First-principles data

bixbyite Y2O3 exposing an adsorbate-free (111) plane, surface Y atom (bonded to 5 O; 0.8 Å below the surface's top heavy atom; one of 12 alike) by PBEsol ΔSCF on r2SCAN+rVV10 geometries (remark: its lab check passed, but had no case like this; its calibration, in a metal, may not carry over; less sure for a transition metal in a compound) -> vacuum-referenced Y 3d5/2 core-level binding energy calibrated against one experimental peak 160.71 eV